{"formula": "cobalt disilicide (CoSi₂)", "sg": "Fm3̄m", "case": "Ar hopping between interstitial positions, at the rate-limiting saddle point for three-dimensional migration, Ar adjacent to 8 Si and 2 Co, host Co shifted off the lattice sites, while at equilibrium Ar replaces one Co and pushes it out", "xc": "r2SCAN", "lowest of the three local vibrational mode energies of Ar (host atoms fixed) [meV]": 23, "second-lowest of the three local vibrational mode energies of Ar (host atoms fixed) [meV]": 27, "highest of the three localised-mode energies of argon (frozen host) [meV]": 30}